Calculated properties

| crystal | space group | case | theory | density of states within about 0.4 eV of the Fermi level [states/eV per atom] |
|---|---|---|---|---|
| Al4 Fe1 Sc2 Si2 | I4/mmm, no. 139 | v_{Sc} (q = 0) center, calculated in a cell of 36 atoms | r2SCAN+rVV10 | 0.431 |
| Mo1 N4 Ti1 V2 | P3m1, no. 156 | - | LDA | 0.435 |
| In1 Pt1 Sr1 | P31m, no. 157 | Pb_{In} center, sublattice concentration 1/9 | r2SCAN+SOC | 0.470 |
| Hf3 Ni7 | P-1, no. 2 | Ti_{Hf} center (12-fold site), with 16.7% titanium | r²SCAN | 0.669 |